Calculated properties

cubic IrKCs2F6 (110) surface (Fm-3m, cubic), 9.6 Å thick film
functional: HSE
mean distance to the closest neighbouring atom: 2.261 Å
extent of the slab's atomic coordinates along the surface normal: 9.016 Å
min. internuclear distance: 1.986 Å

BiScTe3 (R3m), sheet, 1 layer
functional: r²SCAN+D3(BJ)
mean distance to the closest neighbouring atom: 2.968 Å
vertical distance between the top and bottom atoms: 7.132 Å
cell length a: 4.246 Å

monoclinic Zn3MgSeTe3 (010) surface (Cm, monoclinic), 6.4 Å thick film
functional: HSE
mean distance to the closest neighbouring atom: 2.541 Å
extent of the slab's atomic coordinates along the surface normal: 4.801 Å
min. internuclear distance: 2.394 Å

cubic AlScYMg (110) surface (F-43m, cubic), 5.0 Å thick film
functional: r²SCAN
mean distance to the closest neighbouring atom: 2.950 Å
extent of the slab's atomic coordinates along the surface normal: 3.328 Å
min. internuclear distance: 2.857 Å

cubic NiInGe (110) surface (F-43m, cubic), 6.3 Å thick film
functional: r²SCAN
mean distance to the closest neighbouring atom: 2.520 Å
extent of the slab's atomic coordinates along the surface normal: 4.521 Å
min. internuclear distance: 2.463 Å

hexagonal TiHfN2 (11-20) surface (P63/mmc, hexagonal), 6.1 Å thick film
functional: r²SCAN
mean distance to the closest neighbouring atom: 2.043 Å
extent of the slab's atomic coordinates along the surface normal: 4.600 Å
min. internuclear distance: 1.934 Å

orthorhombic Ag2GeSSe2 (010) surface (Cmc21, orthorhombic), 10.7 Å thick film
functional: HSE
mean distance to the closest neighbouring atom: 2.376 Å
extent of the slab's atomic coordinates along the surface normal: 8.933 Å
min. internuclear distance: 2.112 Å

cubic TlHgYMg (110) surface (F-43m, cubic), 10.2 Å thick film
functional: GGA-PBEsol
mean distance to the closest neighbouring atom: 3.057 Å
extent of the slab's atomic coordinates along the surface normal: 8.391 Å
min. internuclear distance: 3.012 Å

tetragonal GaIr2Ta (100) surface (I4/mmm, tetragonal), 6.0 Å thick film
functional: r²SCAN
mean distance to the closest neighbouring atom: 2.675 Å
extent of the slab's atomic coordinates along the surface normal: 4.467 Å
min. internuclear distance: 2.639 Å

rhombohedral CsIF6 (11-20) surface (R-3, rhombohedral), 12.2 Å thick film
functional: r²SCAN
mean distance to the closest neighbouring atom: 2.100 Å
extent of the slab's atomic coordinates along the surface normal: 10.59 Å
min. internuclear distance: 1.893 Å

Ni2AuZn (I-4m2), (100) surface, 3.7 Å film
functional: GGA-PBEsol
mean distance to the closest neighbouring atom: 2.459 Å
extent of the slab's atomic coordinates along the surface normal: 2.429 Å
min. internuclear distance: 2.386 Å

orthorhombic ZrCa2O4 (010) surface (Pbam, orthorhombic), 9.8 Å thick film
functional: HSE
mean distance to the closest neighbouring atom: 2.129 Å
extent of the slab's atomic coordinates along the surface normal: 8.480 Å
min. internuclear distance: 2.032 Å

trigonal HfZnN2 (11-20) surface (P3m1, trigonal), 9.7 Å thick film
functional: HSE
mean distance to the closest neighbouring atom: 1.970 Å
extent of the slab's atomic coordinates along the surface normal: 8.470 Å
min. internuclear distance: 1.849 Å

bowieite (Rh2S3), (010) slab, 8.9 Å thick film
functional: r²SCAN
mean distance to the closest neighbouring atom: 2.290 Å
extent of the slab's atomic coordinates along the surface normal: 8.315 Å
min. internuclear distance: 2.231 Å

VB2, (10-11) film, ≈8 Å thick, V → Hf substitution at the outermost V sites
functional: GGA-PBEsol
mean distance to the closest neighbouring atom: 1.886 Å
vertical distance between the top and bottom atoms: 6.495 Å
substituent–host NN distance in the slab: 2.247 Å

Bi3La, (100) film, film thickness ca. 9 Å, Miller indices {110} in the underlying tetragonal lattice, Mg substitution at the outermost Bi positions
functional: GGA-PBEsol
mean distance to the closest neighbouring atom: 3.248 Å
vertical distance between the top and bottom atoms: 7.288 Å
substituent–host NN distance in the slab: 3.483 Å

monoclinic Mo3W6Nb2 (110) surface (C2/m, monoclinic), 4.4 Å thick film
functional: r²SCAN
mean distance to the closest neighbouring atom: 2.542 Å
extent of the slab's atomic coordinates along the surface normal: 3.627 Å
min. internuclear distance: 2.505 Å

tetragonal AlAu4Y5 (101) surface (P4/mmm, tetragonal), 7.0 Å thick film
functional: r²SCAN
mean distance to the closest neighbouring atom: 2.904 Å
extent of the slab's atomic coordinates along the surface normal: 6.463 Å
min. internuclear distance: 2.806 Å

trigonal Cu5NiRu2 (11-20) surface (P3m1, trigonal), 6.4 Å thick film
functional: GGA-PBEsol
mean distance to the closest neighbouring atom: 2.434 Å
extent of the slab's atomic coordinates along the surface normal: 4.931 Å
min. internuclear distance: 2.377 Å

tetragonal Nb2Ti2CN3 (110) surface (P4mm, tetragonal), 10.8 Å thick film
functional: r²SCAN
mean distance to the closest neighbouring atom: 2.092 Å
extent of the slab's atomic coordinates along the surface normal: 9.168 Å
min. internuclear distance: 2.003 Å

tetragonal PtSrAs (110) surface (I41md, tetragonal), 13.6 Å thick film
functional: r²SCAN
mean distance to the closest neighbouring atom: 2.687 Å
extent of the slab's atomic coordinates along the surface normal: 12.36 Å
min. internuclear distance: 2.385 Å

triclinic SnNi8As2 (100) surface (P-1, triclinic), 4.1 Å thick film
functional: r²SCAN
mean distance to the closest neighbouring atom: 2.331 Å
extent of the slab's atomic coordinates along the surface normal: 3.095 Å
min. internuclear distance: 2.265 Å

fluorite NpO2 (110) surface, 9.4 Å thick film
functional: GGA-PBEsol
mean distance to the closest neighbouring atom: 2.238 Å
extent of the slab's atomic coordinates along the surface normal: 7.459 Å
min. internuclear distance: 2.189 Å

hexagonal ZnKP (11-20) surface (P63/mmc, hexagonal), 4.0 Å thick film
functional: HSE
mean distance to the closest neighbouring atom: 2.525 Å
extent of the slab's atomic coordinates along the surface normal: 4.158 Å
min. internuclear distance: 2.220 Å